Interstitial Ru in monoclinic HfO2 [P21/c] (charge -1, spin 1/2, about C1 symmetry) was studied in PBEsol on HSE06 geometries (remark: this charge is never the stable one), where its total net spin on hafnium atoms equals 0.03 electrons, its total net spin on oxygen atoms equals 0.22 electrons and its total net spin on ruthenium atoms equals 0.75 electrons.